Calculations on orthorhombic CoMn₅ in Cmmm, orthorhombic with DFT (PBEsol) (remark: doubtful) yield a magnetic moment per atom of 0.01 μB per atom.